Computed values

r²SCAN run on LaCu2GeSi [#107], Bi_Si, 1 out of 5 finished: substitutional energy = 0.7 eV
LDA run on Cd3HgSe2Te2 [Amm2], As substituting for Te, 1 in 8 (remark: doubtful: it includes the strain energy of another functional's geometry) finished: substitutional energy = 1.2 eV